Task: estimate the MACE-MPA-0 (machine-learned potential) result for orthorhombic Y$_2$Au$_3$Si (space group Pmm2).
Answer: lowest Γ-point phonon frequency excluding acoustic modes (imaginary reported as negative) 52.07 cm-1

Q: What does WC give for tetragonal Sr$_2$Ca$_2$Sb$_2$Se (space group I4/mmm)?
A: The lowest Γ-point phonon frequency excluding acoustic modes (imaginary reported as negative) is 15.60 cm-1.

Task: estimate the PET-OMat-S (machine-learned potential) result for ReZrSe4 (space group Cmmm).
Answer: lowest Γ-point phonon frequency excluding acoustic modes (imaginary reported as negative) 19.61 cm-1

Task: estimate the PET-OMat-S (machine-learned potential) result for monoclinic ReMoPAs$_3$ (space group Cm).
Answer: lowest Γ-point phonon frequency excluding acoustic modes (imaginary reported as negative) 106.0 cm-1

Q: What does PBEsol give for monoclinic Al$_3$Te$_2$Se$_2$ (space group C2/m)?
A: The lowest Γ-point phonon frequency excluding acoustic modes (imaginary reported as negative) is 43.60 cm-1.

Task: estimate the PBEsol result for tetragonal WIr$_2$Ga (space group P4/mmm).
Answer: lowest Γ-point phonon frequency excluding acoustic modes (imaginary reported as negative) 99.09 cm-1

Task: estimate the r2SCAN result for tetragonal Nb$_2$Ti$_2$BiSb (space group I4mm).
Answer: lowest Γ-point phonon frequency excluding acoustic modes (imaginary reported as negative) 84.32 cm-1

Q: What does PET-OMat-S (machine-learned potential) give for cubic UNi$_5$ (space group F$\bar{4}$3m) (+3% biaxial strain parallel to (111))?
A: The lowest Γ-point phonon frequency excluding acoustic modes (imaginary reported as negative) is 58.38 cm-1.

Task: estimate the PET-OMat-S (machine-learned potential) result for monoclinic Cu$_3$HgZn (space group C2/c).
Answer: lowest Γ-point phonon frequency excluding acoustic modes (imaginary reported as negative) 19.35 cm-1

Task: estimate the PET-OMat-S (machine-learned potential) result for a 2D form of SnMgSSe (under an in-plane biaxial strain of +2.25%).
Answer: lowest Γ-point phonon frequency excluding acoustic modes (imaginary reported as negative) 29.25 cm-1

Q: What does r2SCAN give for Li2SiF6 (space group P321) (on the lattice of Li2GeF6)?
A: The lowest Γ-point phonon frequency excluding acoustic modes (imaginary reported as negative) is 79.50 cm-1, the average electronic part of the relative permittivity is 1.891, the directionally averaged long-wavelength refractive index is 1.375 and the optical birefringence (extraordinary minus ordinary) is -0.008.

Task: estimate the MACE-MPA-0 (machine-learned potential) result for rhombohedral Ce$_2$Rh$_3$Al (space group R$\bar{3}$m).
Answer: lowest Γ-point phonon frequency excluding acoustic modes (imaginary reported as negative) 66.72 cm-1